[r2SCAN] LiMnIrH6 [F-43m, No. 216]: Ir–H nearest-neighbor distance = 1.65 Å, Li–H nearest-neighbor distance = 2.33 Å, Mn–H nearest-neighbor distance = 2.33 Å